Calculated properties

According to r2SCAN+rVV10, a cluster of 4 Ru atoms on a single layer of 1T-SnS2 (lowest-energy isomer identified, without surface reaction) (remark: this method missed its lab check; a much lower form may have been missed; rests on an intact structure that is metastable against reacting with the surface; the flat form isn't level) has a detachment energy of one atom to an isolated adatom of 2.85 eV and an energy cost of dividing into two surface-bound clusters with 2 and 2 atoms of 5.53 eV.